Crystal & System & Functional & Remark & Result \\
\hline
N2H4 on Rh(111) + 2.5 Me-amd/nm² precoverage & 1.57 nm² cell, Me-amd: N,N'-dimethylacetamidinate & RPBE//rev-vdW-DF2 & the same calculation in rev-vdW-DF2 missed its lab check on clean surfaces; the clean surface's cell may differ in width & change in adsorption energy from the clean surface (positive if weaker) 0.45 eV \\
short-circuited VN(111)/wz-Ga0.67Sc0.33N(0001)/VN(111) heterostructure with each electrode terminated by its V plane & film thickness 8 cation layers, ordered zigzag chains of the minor cation, B1-VN constrained to the film's in-plane lattice, one domain & spin-polarized r2SCAN+rVV10 on geometries relaxed without spin & the same calculation in HSE06 missed its lab check; an interface reacted; rough, as the potential in the film isn't linear & electron barrier (interface that the polarization points away from) 1.17 eV; electron barrier (interface that the polarization points toward) 1.21 eV; hole barrier (interface that the polarization points away from) 2.26 eV; hole barrier (interface that the polarization points toward) 2.22 eV \\
HfO2 in the polar orthorhombic phase (space group Pca2_1, No. 29) with uncompensated V_O on 3.12% of O sites & Hf32O62 supercell in its lowest-energy orientation, clamped to the +2% biaxially strained (001) plane of the polar phase & DFT (PBEsol) & not checked against measurements & energy relative to the polar Pca21 film -7.5 meV per formula unit \\
gaseous SiF3(O2CH) & name: trifluoro(formato)silane & G0W0@ωB97X-D3(BJ)//ωB97X-D3(BJ) & not checked against measurements & binding energy of occupied level 11 (counted from the highest, with levels of like energy grouped) 20.5 eV; binding energy of occupied level 12 (counted from the highest, with levels of like energy grouped) 23.0 eV; binding energy of occupied level 13 (counted from the highest, with levels of like energy grouped) 32.5 eV; binding energy of occupied level 14 (counted from the highest, with levels of like energy grouped) 35.0 eV; binding energy of occupied level 15 (counted from the highest, with levels of like energy grouped) 38.4 eV; binding energy of occupied level 16 (counted from the highest, with levels of like energy grouped) 39.2 eV \\
the reaction AlCpCl* → AlCl* + (Cp)* on Al/Rh-terminated RhAl(110) & - & harmonic transition-state theory on RPBE//rev-vdW-DF2 & an adsorbate's ring lies on the surface, and has nearly left its metal & log10 of the forward rate constant in s⁻¹ (200 °C) 11.3; log10 of the forward rate constant in s⁻¹ (300 °C) 11.7; log10 of the forward rate constant in s⁻¹ (400 °C) 12.0 \\
CH3CH2CH3* dissociating to CH3CH2CH2* + H* on Al/Cu-terminated θ-CuAl2(101) & - & harmonic transition-state theory on r2SCAN+rVV10//rev-vdW-DF2 & the same calculation in rev-vdW-DF2 missed its lab check on barriers & log10 of the forward rate constant in s⁻¹ (200 °C) -2.6; log10 of the forward rate constant in s⁻¹ (300 °C) -0.1; log10 of the forward rate constant in s⁻¹ (400 °C) 1.6; log10 of the backward rate constant in s⁻¹ (300 °C, per site at unit coverages) -0.5; log10 of the reaction probability per collision from the gas (300 °C) -12.8 \\
H2O2-induced oxidation in water of the Zn–Te linkage in a Zn(OH)(H2O)2–TeH cluster representing ZnTe & reactants plus 3 explicit H2O, etchant conc. 1 M, multistep oxidative route & PBE0-D3(BJ)/SMD//B3LYP-D4 & this method missed its lab check; the metal has fewer neighbors than in many solids, so may react far more easily than its film; the metal may hold too few waters; ωB97M-V's barriers on metals are below measured ones & Gibbs energy barrier at 25 °C (largest rise from the reactants or any minimum reached first) 85.9 kJ/mol; log10 of the Eyring rate per bond in s⁻¹ (25 °C, 1 mol/L of etchant) -2.3 \\
Sn_W in a-W36Si14N50 & sample mean, one value per site & r2SCAN meta-GGA & a learned potential made the glass & Bader charge of Sn 1.22 e; Bader volume of Sn 15.4 Å³; magnetic moment of Sn 0 μB; distance from Sn to its nearest atom 2.12 Å \\
orthorhombic Hf0.5Zr0.5O2 between TiN(111) electrodes with 5.6 more O per nm² & O atom (bonded to 3 Ti at 2.18 to 2.19 Å and 2 Zr at 2.27 to 2.36 Å; 2.9 Å from the defect's centre; 1.3 Å outside the electrode's outer plane that the polarization points away from) at H on O's site (1.2 Å outside the electrode's outer plane that the polarization points away from) in a stack & PBEsol ΔSCF on r2SCAN geometries & atoms' shifts narrowly missed their lab check; one small model of the interface; the oxide has a head-to-head domain wall & core-level O 1s binding-energy shift (relative to the same atom without the defect) 0.08 eV; initial-state part of the O 1s shift (relative to the same atom without the defect) 0.11 eV; final-state (screening) part of the O 1s shift (relative to the same atom without the defect) -0.03 eV \\
InF3(01-12) surface & top In atom (originally bonded to 6 F) carrying 1 DME (DME = 1,2-dimethoxyethane), in-plane supercell area: 1.17 nm2 & r2SCAN+rVV10 & - & Bader charge of the In atom 2.23 e; total Bader charge of the ligands 0.14 e; outward displacement of the In atom 0.15 Å; length of the In atom's shortest bond to the surface 2.08 Å; number of the In atom's remaining bonds to the surface 6 \\
amorphous Si2N2O with 1.7 NH2, 3.4 OH and 3.4 NH per nm² & etch step (*NH)2(*O)Si(OH) + HF(g) + H2O(g) → (*NH)(*O)SiF(OH) + *NH2 + H2O(g) (HF breaking the Si-N back bond, with H2O as the proton's relay), at the Si that starts bonded to O at 1.62, O at 1.66, N at 1.70 and N at 1.73 Å, whose 1.73 Å bond breaks, 1.18 nm² cell & HSE06-D3(BJ)//r2SCAN+rVV10 & r2SCAN+rVV10 missed its lab check on barriers; a higher saddle may lie on the way; its edge-sharing tetrahedra may be unusually reactive; one patch of a glass that a learned potential made; one site of one small amorphous model; the surface is metastable, as it has a lower form & activation barrier (from the adsorbed state) 1.37 eV \\
4H-silicon carbide & defect pair of gallium incorporated on the silicon sublattice and scandium incorporated on the silicon sublattice, most stable geometry for each charge state & HSE06 hybrid DFT & the spin is unsure; not checked against measurements & transition level above valence band (0/-1) 0.36 eV; pressure coefficient of the transition level's height above the valence band (0/-1) 3 meV/GPa; pressure coefficient of the transition level's depth below the conduction band (0/-1) -1 meV/GPa \\